Computed values

r2SCAN gives a neutral Ge vacancy in Ti5Ge2Sb (I4/mcm) (32-atom cell) a DOS near E_F (about ±0.4 eV) of 0.979 states/eV per atom.
r2SCAN predicts that As incorporated on the Se sublattice (As_Se) (next to 6 Pb) in Pb3S3Se2Sn2 (No. 8) (1/6 substitution) (remark: doubtful: the cells may differ in a second way, such as a distortion that only some of them made, so their differences needn't come from the stated change) has a calculated largest eigenvalue gap in the neighborhood of the Fermi level of 0.361 eV and a calculated energy separation between the highest filled and lowest empty states of 0.000 eV.
PBEsol predicts that a neutral O vacancy defect (Vac_O) (next to 3 Y) in BaY2O4 (barium yttrium oxide) (No. 63) (simulation box of 28 atoms) (remark: doubtful) has a cell spin magnetic moment of 0.167 μB and a highest spin moment of any atom of 0.008 μB.
HSE06 gives the (101) surface of intermetallic Ta5Mo4Pt (No. 123) (film thickness 9.5 Å) (remark: doubtful: it includes the strain energy of another functional's geometry) a surface energy σ of 3.26 J m⁻².
vdW-DF3-opt1 predicts that Ni2AuCu8 (C2/m) has a DOS near E_F (about ±0.4 eV) of 0.511 states/eV per atom.
r2SCAN gives BaScAuS3 (barium scandium gold sulfide) (No. 63) a ΔE_f of -1.71 eV/atom.
rSCAN gives a neutral Li interstitial (Li_i) in Ba3TiFe2O9 (barium titanium iron oxide) (No. 164) (simulation box of 30 atoms) a cell spin magnetic moment of 17 μB and a highest spin moment of any atom of 3.561 μB.
r2SCAN predicts that Ti incorporated on the Pt sublattice (Ti_Pt) (next to 10 Pt and 2 V) in intermetallic VPt8 (No. 139) (1/24 substitution) (remark: doubtful: it includes the strain energy of another functional's geometry) has an energy of substitution of -3.16 eV.
r2SCAN gives the (001) surface of intermetallic MgZn2 (No. 15) (film thickness 12.1 Å) a work function φ of 3.80 eV.
EAM (force field) gives intermetallic Ta5Mo3 (No. 123) a bulk modulus B of 210 GPa.
LAK predicts that P incorporated on the S sublattice (P_S) (4-fold site) in Sc3S4 (scandium sulfide) (No. 65) (doped with 25% phosphorus) has a DOS near E_F (about ±0.4 eV) of 0.167 states/eV per atom.
r2SCAN predicts that Ag2GeHgS2Te2 (No. 42) has a DOS near E_F (about ±0.4 eV) of 0.095 states/eV per atom.
WC predicts that the (010) surface of MgPt2Si2 (magnesium platinum silicide) (No. 12) (film thickness 6.8 Å) has a work function φ of 4.71 eV.
PET-OMat-S (machine-learned potential) predicts that Cr3FeCo4 (Fmm2) has a modulus of rigidity (Hill average) of 124.2 GPa, a polycrystalline Young's modulus (Hill) of 313.0 GPa, a maximum zone-centre vibrational frequency of the computational cell of 316.5 cm⁻¹, a mixing enthalpy with respect to Pmma CrCo and Pmma FeCo of -5.812 meV atom⁻¹, a Poisson's ratio (Hill) of 0.260 and an isotropic aggregate V_P of 6.627 km/s.
PBEsol predicts that the (110) surface of intermetallic RuCo4Ni (No. 38) (film thickness 4.3 Å) has a DOS near E_F (about ±0.2 eV) of 1.581 states/eV per atom, a spin polarization P close to the Fermi level of -30.50 % and a highest spin moment of any atom of 1.906 μB.
optB88-vdW gives Ga substituting for Sn (site 1 of 3) in Sn3Sb4 (C2/m) (1 in 18) a DOS near E_F (about ±0.4 eV) of 0.382 states/eV per atom.